transition-state theory on RPBE//r2SCAN+rVV10 gives the reaction SiH3Cl(g) → SiH2Cl* + H* (dissociative adsorption) at the two atoms of the upper terrace's last dimer (bare Si and bare Si) on clean Si(001)-2×1 with rebonded SB steps (4.73 nm² cell) (remark: r2SCAN+rVV10 missed its lab check on barriers; the steps were kept buckled, though a level form with spins is lower in some methods) a log10(rate/s⁻¹) per free site from the gas at 1 Torr, 400 °C of 0.1, a log10(rate/s⁻¹) per free site from the gas at 1 Torr, 600 °C of 0.5, a log10(rate/s⁻¹) per free site from the gas at 1 Torr, 800 °C of 0.8 and a log10(rate/s⁻¹) per free site from the gas at 1 Torr, 1000 °C of 1.0.
transition-state theory on HSE06-D3(BJ)//r2SCAN+rVV10 with a CCSD(T) cluster correction gives the etch step (*Si)Si(OH)3 + H2O(g) → *SiH + Si(OH)4(g) (H2O breaking the last Si-Si back bond; once the site has reacted with 2 H2O) on (2×1) Si$_{0.5}$Ge$_{0.5}$(100) with one hydrogen atom chemisorbed on each atom of the surface dimers (at the Si initially coordinated to three O (1.63, 1.64, 1.65 Å) and one Si (2.36 Å), cleavage of its 2.36 Å bond, 1.22 nm² surface cell) (remark: r2SCAN+rVV10 missed its lab check on barriers; one random arrangement of the alloy) a log10(r/s⁻¹) for barrier crossing per vacant site from the gas at 1 Torr and 25 °C of -19.1, a log10(r/s⁻¹) for barrier crossing per vacant site from the gas at 1 Torr and 250 °C of -10.3, a log10(r/s⁻¹) for barrier crossing per vacant site from the gas at 1 Torr and 600 °C of -5.5, a log10 of the rate constant in s⁻¹ for reaction from the adsorbed state at 25 °C of -14.8, a log10 of the rate constant in s⁻¹ for reaction from the adsorbed state at 250 °C of -3.5 and a log10 of the rate constant in s⁻¹ for reaction from the adsorbed state at 600 °C of 2.4.